Calculated properties

manganese nickel antimonide Mn2Ni9Sb (P4/mmm, no. 123)
functional: N12
density of states N(E) averaged over approximately E_F ± 0.4 eV: 1.007 states/eV per atom
spin polarization ratio near the Fermi energy: 8.64 %
maximum local spin moment: 3.129 μB

LiZn2AlSe4 (I-4)
functional: SevenNet-l3i5 (machine-learned potential)
bulk modulus: 47 GPa

hafnium zirconium molybdenum oxide HfZrMo4O16 (C2, no. 5), -0.5% biaxial strain in the (001) plane
functional: HSE06
theoretical band gap: 4.34 eV

Pd3SeS5 (R3, no. 146), +1% biaxial strain in the (0001) plane
functional: v2-sregTM
density of states N(E) averaged over approximately E_F ± 0.2 eV: 0.314 states/eV per atom

MoSe2 (molybdenum diselenide) (P-6m2, no. 187), at 1 GPa
functional: r²SCAN+rVV10
volume per atom: 20.8 Å^3/atom

Na2CdSiSeS3 (Cm, no. 8)
functional: PBEsol
volume per atom: 21.1 Å^3/atom

thortveitite-type manganese pyroarsenate, spins ferromagnetic
functional: PBEsol+U
magnetization M: 0.91 μ_B/atom

2H-YCuO2 (P63/mmc)
functional: PBEsol
median photon energy of the optical transitions: 6.098 eV

MnNi2Co3 (C2/m)
functional: HISS
density of states N(E) averaged over approximately E_F ± 0.2 eV: 0.255 states/eV per atom
spin polarization ratio near the Fermi energy: -23.44 %
maximum local spin moment: 3.868 μB

lithium rhodium oxide Li3RhO4 (I4/mmm, no. 139)
functional: vdW-DF2
density of states N(E) averaged over approximately E_F ± 0.2 eV: 0.540 states/eV per atom
spin polarization ratio near the Fermi energy: 80.44 %
maximum local spin moment: 0.987 μB

intermetallic TaNb5W4Co2 (I4mm, no. 107)
functional: PET-OMat-S (machine-learned potential)
shear modulus (VRH average): 64.07 GPa
E_VRH: 174.8 GPa
elastic constant C11: 303.4 GPa
elastic constant C12: 187.1 GPa
elastic constant C13: 151.5 GPa
elastic constant C33: 341.2 GPa

Sn5SSe3Te (I4mm, no. 107), at 1 GPa
functional: r²SCAN
remark: doubtful: the gap is so narrow that the bands may be crossed or inverted
theoretical band gap: 0.08 eV

Co6HfGe4 (P-6m2)
functional: PBEsol
remark: without LO-TO splitting
highest Γ-point phonon frequency: 336 cm^-1

Ga9SnBi2 (P4/mmm)
functional: PET-OMat-S (machine-learned potential)
remark: doubtful: it relaxed to a cell whose proportions differ from the given one's by over 8%
E_form: 0.08 eV atom⁻¹

InPO (C2/m, no. 12)
functional: r²SCAN+D3(BJ)
remark: doubtful
hole effective mass (harmonic mean over directions): 0.592 mₑ

iron indium nitride Fe7InN2 (P4/mmm, no. 123)
functional: PBEsol
volume per atom: 10.8 Å^3/atom

Ga4Te2SeS (R3m)
functional: PET-OMAD-S+D3(BJ) (machine-learned potential)
elastic constant C44: 16.34 GPa
VRH Poisson's ratio: 0.247

MgGeZnSe3 (P3m1, no. 156), at 1 GPa
functional: r²SCAN
theoretical minimum direct band gap: 1.348 eV

monoclinic indium niobate
functional: LAK
strong-absorption edge at α = 10 × 10⁴ cm⁻¹: 4.070 eV
spectral reflectance at 589 nm: 15.71 %
real refractive index (589 nm): 2.313
k at 589 nm: 0.000
real refractive index (193 nm): 1.893
k at 193 nm: 1.165

C2H2N2Se (Pnma, no. 62)
functional: r²SCAN+rVV10
volume per atom: 15.0 Å^3/atom

As4GeS8 (F-43m, no. 216), at 4.5 GPa
functional: r²SCAN
volume per atom: 20.8 Å^3/atom

K3SbO4 (Imm2)
functional: PBEsol+D3
remark: doubtful: it includes the strain energy of another functional's geometry
E_form: -1.55 eV atom⁻¹

TaSi2 (tantalum disilicide) (C2/m, no. 12), -3% uniaxial strain along [001]
functional: LDA
density of states N(E) averaged over approximately E_F ± 0.2 eV: 0.566 states/eV per atom

intermetallic Ir5Sn2 (P4/mmm, no. 123)
functional: PBEsol
remark: without LO-TO splitting
highest Γ-point phonon frequency: 214 cm^-1